{"compound": "InSnBi", "space_group": "#70", "method": "LDA", "remark": "doubtful: it includes the strain energy of another functional's geometry", "enthalpy of formation [eV atom⁻¹]": 0.07}
{"compound": "PuIn₃", "space_group": "#221", "method": "MACE-MPA-0 (machine-learned potential)", "enthalpy of formation [eV atom⁻¹]": -0.29}
{"compound": "Mo₄Ag", "space_group": "#87", "method": "SevenNet-l3i5 (machine-learned potential)", "enthalpy of formation [eV atom⁻¹]": 0.35}
{"compound": "Nb6PdGa", "space_group": "P-3", "method": "MACE-MPA-0 (machine-learned potential)", "enthalpy of formation [eV atom⁻¹]": -0.20}